Simulation summary

triclinic In6Al5GaP10As2 (#1) by WC (remark: doubtful: it includes the strain energy of another functional's geometry) → energy of mixing from In3Ga3P5As and In3Al3P5As in the Cm structure 0.588 meV/atom